Compound  Symmetry  Method  Result
Na3HO  P2_1/m  HSE06 hybrid DFT  calculated band gap 3.5 eV
C8H24F6N7NiP  P-1  r2SCAN+rVV10  44 component of the elastic stiffness tensor in Voigt notation 8.0 GPa; 55 component of the elastic stiffness tensor in Voigt notation 13.4 GPa; 66 component of the elastic stiffness tensor in Voigt notation 9.4 GPa; 14 component of the elastic stiffness tensor in Voigt notation -1.1 GPa; 15 component of the elastic stiffness tensor in Voigt notation 0.6 GPa; 16 component of the elastic stiffness tensor in Voigt notation 0.5 GPa
BiSbS3  C2/m  r2SCAN+rVV10  mean atoms-in-molecules (AIM) charge on Bi 1.36 e; mean atoms-in-molecules (AIM) charge on Sb 1.22 e; mean atoms-in-molecules (AIM) charge on S -0.86 e
MgIr2  P63/mmc  r2SCAN meta-GGA  incompressibility 217 GPa